Computed values

[HLE17] MnPd₄(001) surface (space group No. 87), d_slab = 3.9 Å (remark: not the ground state): work function φ = 5.05 eV
[DFT-HSE06] Rb2OsF2Br4 (space group C2/m): computed max. energy gap near E_F = 2.162 eV, computed energy gap between occupied and unoccupied states = 2.162 eV, largest atomic spin magnetic moment = 1.192 Bohr magnetons
[DSH] Ag2HgBr2I2 (space group P2), neutral Hg interstitial, 28-atom cell: computed energy gap between occupied and unoccupied states = 2.190 eV
[DFT-r2SCAN] MgMn₂F₆(0001) surface (space group No. 148), d_slab = 10.1 Å: net magnetization = 1.11 μB per atom
[DFT-HSE06] WPt₆In (space group No. 123), indium-site cadmium, 1 out of 4: mean density of states in a window of roughly ±0.4 eV centred on E_F = 0.438 states/eV per atom
[DFT-PBEsol] Ca₄Pt₂Pd (space group No. 166): computed bandgap = 0.00 eV
[DFT-PBEsol] ZrOTe (space group No. 129), sheet, 2 ML: electron band mass = 1.00 m_0
[rVV10] BaBi2O4 (space group C2/m), sheet, 1 layer: energy of cleavage = 0.45 J/m²
[r2SCAN+SOC] YScIrZn(110) surface (space group No. 216), d_slab = 7.1 Å (remark: doubtful: it includes the strain energy of another functional's geometry): surface energy = 1.28 J/m²
[DD-RSH-CAM] BaAu₂SnSe₂S₂ (space group No. 5): computed bandgap = 2.24 eV
[DFT-PBEsol] CoNi₂Cu(112̄0) surface (space group No. 166), d_slab = 6.2 Å: net magnetization = 0.76 μB per atom
[HSE12] SrSnS₂(100) surface (space group No. 31), d_slab = 10.4 Å: EA = 2.98 eV
[DFT-r2SCAN] RhPdIn₂ (space group No. 123), indium-site tin, 1 out of 16: cell length a = 3.155 Å, unit-cell edge length c = 6.825 Å, average distance from the dopant site to its 14 nearest neighbors = 2.986 Å, atomic volume change ΔΩ/Ω_0 = 0.167 %
[DFT-HSE06] Ti₃Cu₃O (space group No. 227), copper-site silver (6-fold site), 1 out of 12: mean density of states in a window of roughly ±0.4 eV centred on E_F = 0.596 states/eV per atom
[rVV10] ZrSnS₃Se (space group No. 8): ΔH_f = -0.97 eV/atom
[rVV10] Sn₂InSbTe₅ (space group No. 36) (remark: doubtful): electron band mass = 0.24 m_0
[DFT-PBEsol] K₂Ag₂GeSe₄(010) surface (space group No. 70), d_slab = 13.7 Å: surface energy = 0.25 J/m²
[DFT-HSE06] PuIn (space group No. 123): net magnetization = 2.86 μB per atom
[MACE-MPA-0 (machine-learned potential)] BaCu₂Al₃ (space group No. 63), copper-site nickel, 1 out of 8: substitution energy = -0.61 eV
[DFT-r2SCAN] TiCu₂Al (space group No. 99), neutral missing aluminum atom (site 1 of 3), 48-atom simulation cell, with respect to the elemental phases (remark: doubtful): formation enthalpy = 2.22 eV
[DFT-r2SCAN] Ga6AlAs5Sb2 (space group P1), Si substituting for Sb (next to 3 Al and 1 Ga), 1 in 6 (remark: doubtful): substitution energy = 0.68 eV
[DFT (LDA)] NbPd6Cu (space group P4/mmm), neutral Nb vacancy, 32-atom cell, from the pure elements (remark: doubtful: it includes the strain energy of another functional's geometry): formation enthalpy = 4.24 eV
[DFT-r2SCAN] Pb₂MgGeSe₄ (space group No. 25): V/N = 25.6 Å³ per atom
[DFT-HSE06] La₃HfBi₅ (space group No. 193), bismuth-site lead (7-fold site), doped with 10% lead: mean density of states in a window of roughly ±0.4 eV centred on E_F = 0.299 states/eV per atom